Calculated properties

| compound | symmetry | case | method | remark | formation energy for EF in the middle of the band gap [eV] | defect charge state q (EF at midgap) [e] |
|---|---|---|---|---|---|---|
| BiSbTe3 | P2/m | Se substituting for Te, ordered alloy, 1e Wyckoff site, Sb2Bi4 coordination, average bond length 3.23 Å, chemical potentials of the pure elements | r2SCAN+rVV10 with HSE06 band edges | an unsure finite-size correction; not checked against measurements | -0.25 | 0.00 |
| InAl3As4 | P-43m | Fe substituting for In, chemically ordered alloy, elemental reservoirs (Δμi = 0 for all species) | r2SCAN with HSE06 band edges | not checked against measurements | 1.50 | 0.00 |